* the gas-phase dissociative ionization e⁻ + AlH(OMe)2 → AlH(OMe)⁺ + OCH3 + 2 e⁻: B2GP-PLYP-D3(BJ)//ωB97X-D3(BJ) (remark: not checked against measurements) thermochemical threshold energy at 0 K 11.71 eV
* Mo(110) surface covered by half a monolayer of oxygen on triply coordinated sites in a (2×1) pattern, reaction Hf(NMe2)4 → C8H23HfN4* + H* (by C-H scission, with the H going to the surface's O; Hf(NMe2)4 = tetrakis(dimethylamido)hafnium), slab cell with a surface area of 1.12 nm²: optB88-vdW//r2SCAN+rVV10 (remark: not checked against measurements; other bonds change too) reaction energy (from the separated reactants to the adsorbed products) -2.15 eV
* clean C54-TiSi2(001) surface, reaction [C4H7O]* + Hf(NMe2)4 → NMe2* + [C4H7O]Hf(NMe2)3* (Hf(NMe2)4 = tetrakis(dimethylamido)hafnium) at a full inhibitor layer of butanal (bound by butanal → C4H7O* + H*; 3.8 per nm²), 1.57 nm² periodic slab, gas held at 10 Pa: transition-state theory on optB88-vdW//r2SCAN+rVV10 (remark: not checked against measurements; from a constrained structure, not a true saddle; the slab has a lower form; with estimated vibrations) log10 of the rate constant of the reaction from the adsorbed state in s⁻¹ (250 °C) -8.6
* amorphous In-Ga-Zn oxide (In:Ga:Zn = 1:1:2), O atom (bonded to 2 Ga and 1 Zn; 2.90 Å from the defect) at interstitial H (charge -1; as H on metal; nearest metals Ga at 1.6 Å, Zn at 2.1 Å, Zn at 3.0 Å, In at 3.2 Å and Zn at 3.3 Å): LAK on r2SCAN geometries (remark: such values missed their lab check; a learned potential made the glass; usually not the lowest form at this charge; includes a lasting rearrangement of the glass) quadrupole coupling C_Q of ¹⁷O 4.28 MHz
* bare TiN(100) slab, reaction InMe3 → InMe2* + Me* (InMe3 = trimethylindium), slab cell with a surface area of 1.16 nm²: r2SCAN+rVV10 (remark: a structure isn't fully relaxed) Bader charge of the reacting Ti atom at the transition state 1.94 e, Bader charge of the reacting N atom at the transition state -1.80 e, Bader charge of the reacting In atom at the transition state 1.00 e, Bader charge of the reacting C atom at the transition state -0.43 e
* gas-phase dissociation Ta(NEt)H3 → TaH3 + NEt: PBE0-D3(BJ)//ωB97X-D3(BJ) (remark: not checked against measurements) bond dissociation energy at 0 K 6.40 eV
* a-In-Ga-O (cation ratio In:Ga = 1:2), Ga atom (bonded to 5 O; 2.41 Å from the defect) at interstitial H (charge -1; as a hydroxyl; nearest metals Ga at 2.4 Å, In at 2.5 Å, In at 2.8 Å, Ga at 2.9 Å and Ga at 3.0 Å): HSE06 on r2SCAN geometries (remark: such values missed their lab check; a learned potential made the glass; it may ionize in a larger cell; metals trap two of the electrons, and in HSE06 such forms are almost never as stable as charge +1) quadrupole coupling C_Q of ⁷¹Ga -22.0 MHz
* amorphous SiCN:H with a hydrogen content of 39 at.% (simulation cell Si36N22C28H54), reaction Si-C + CH3OH → Si-OCH3 + H-C of one molecule with one Si-C bond, attack on Si bonded to 2 N and 2 C, cleaving one 1.92 Å bond to C that carries 1 H and 3 Si, at 93°, 102° and 146° to that bond, site chosen for low TS energy: rev-vdW-DF2 on r2SCAN+rVV10 geometries (remark: barely checked against measurements; the glass is a bond-switching model; probably about 0.2 eV too low, to judge by coupled cluster on molecules) transition-state energy (relative to the free gas and the empty glass) 0.42 eV, activation barrier (from the molecule's lowest state beside the bond) 1.00 eV
* Al–Br bond cleavage in adsorbed Al(N(CH3)2)Br to give adsorbed Al(N(CH3)2) and Br on Al/Sc-terminated Al3Sc(111): harmonic transition-state theory on r2SCAN+rVV10//rev-vdW-DF2 (remark: the same calculation in rev-vdW-DF2 missed its lab check on barriers) log10 of the forward rate constant in s⁻¹ (200 °C) 9.5, log10 of the forward rate constant in s⁻¹ (300 °C) 10.3, log10 of the forward rate constant in s⁻¹ (400 °C) 10.8, log10 of the backward rate constant in s⁻¹ (300 °C, per site at unit coverages) 10.1
* IrAl intermetallic in Pm-3m, shear displacement by [001] across the (110) plane, in-plane biaxial strain of −2% (negative = compressive): PBEsol on r2SCAN geometries (remark: not checked against measurements) unstable stacking fault energy (relaxed only along the normal) 1756 mJ/m²
* the reaction Zr(CH3NCH2)(N(CH3)2)3* → Zr(N(CH3)2)3* + CH3NCH2* on Si-terminated ZrSi2(021) (axes c < a < b): rev-vdW-DF2 (remark: this method missed its lab check) activation barrier from the adsorbed reactant 1.29 eV
* a-InGaZnO4 (6.9 OH/nm²), C atom (in C5H8InO3; bonded to O and 2 C; one of 2 alike) of the adsorbed product of the step O-In(acac)2* + H2O → O-In(OH)(acac)* + Hacac (earlier: In(acac)3 binds at O-H and loses acac as Hacac), adsorbate coverage of 0.86 per nm²: PBEsol ΔSCF on r2SCAN+rVV10 geometries (remark: its lab check passed, but had no case like this; one small patch, and a learned potential made the glass; the surface is metastable, as it has a lower form; the product may have lower forms) core-level C 1s binding energy (from the vacuum level of the adsorbate-free surface, calibrated to one measured line) 291.64 eV
* tungsten carbide (WC) in P-6m2: r²SCAN mean Bader charge of W 1.43 e, mean Bader charge of C -1.43 e
* TeBr(NH2) → Te(NH2) + Br (gas phase): r2SCAN-D4//ωB97X-D3(BJ) (remark: not checked against measurements) bond dissociation energy at 0 K 2.33 eV
* reaction [Hf(OH)4(H2O)2] + HSO3⁻ + H⁺ ⇌ [Hf(SO3)(OH)2(H2O)3] + H2O in aqueous solution, ligand, in any protonation state: sulfite: PBE0-D3(BJ)/SMD//B3LYP-D4 with no outer waters and a literature proton hydration energy (remark: not checked against measurements, and ωB97M-V/SMD's mean absolute error on binding constants is 8.1 log units) log10 of the equilibrium constant at 25 °C 10.1
* N-doped Pca2₁ Hf0.5Zr0.5O2 with N substituting on 3.12% of the anion sublattice and compensating O vacancies on 1.56% of O sites, zero external stress, one Hf16Zr16O61N2 SQS supercell, one domain, index 1 for the long axis and 3 for the polar axis, pointing along P relative to fluorite: HSE06 (remark: not checked against measurements) elastic constant C44 89 GPa, elastic constant C55 84 GPa, elastic constant C66 120 GPa